Simulation summary

compound & case & theory & remark & initial-state contribution to the mean oxygen 1s binding-energy shift from the same atoms in the absence of the defect [eV] \\
\hline
amorphous In-Ga-Zn oxide (In:Ga:Zn = 1:3:6) & 12 non-hydroxyl O atoms (those within 4 Å of the defect) at interstitial H (charge -1; as a hydroxyl; nearest metals Zn at 2.3 Å, Zn at 2.4 Å, Ga at 2.6 Å, Zn at 2.6 Å and In at 3.0 Å) & r²SCAN & not checked against measurements; a learned potential made the glass; metals trap two of the electrons, and in HSE06 such forms are almost never as stable as charge +1; includes a lasting rearrangement of the glass; without the cell's charged background, about 0.2 eV higher per unit of positive charge & -0.24 \\
amorphous In-Zn oxide (In:Zn = 2:1) & 11 O atoms (those within 4 Å of the defect) at interstitial H (charge -1; as H on metal; nearest metals Zn at 2.0 Å, In at 2.0 Å, Zn at 2.0 Å, Zn at 2.3 Å and Zn at 3.1 Å) & r²SCAN & not checked against measurements; a learned potential made the glass; it may ionize in a larger cell; usually not the lowest form at this charge; without the cell's charged background, about 0.2 eV higher per unit of positive charge & -0.10 \\
amorphous InGaZnO$_{4}$ quenched at 3 K/ps & 17 O atoms (those within 4 Å of the defect) at an O vacancy with one H 2.3 Å away (charge -1; as H on metal; the missing O was bonded to 2 In and 1 Ga; the metals nearest to the vacant site are Ga at 1.4 Å, In at 1.8 Å, In at 2.2 Å, Ga at 3.3 Å and Zn at 3.5 Å) & r²SCAN & not checked against measurements; a learned potential made the glass; metals trap two of the electrons, and in HSE06 such forms are almost never as stable as charge +1; without the cell's charged background, about 0.2 eV higher per unit of positive charge & -0.13 \\
amorphous indium-zinc oxide (1:2 In:Zn) & 12 O atoms (those within 4 Å of the defect) at an O vacancy (charge +2; the missing O was bonded to 2 In and 2 Zn; nearest metals Zn at 2.3 Å, Zn at 2.3 Å, In at 2.7 Å, In at 3.0 Å and Zn at 3.0 Å) & r²SCAN & not checked against measurements; a learned potential made the glass; without the cell's charged background, about 0.2 eV higher per unit of positive charge & 0.15 \\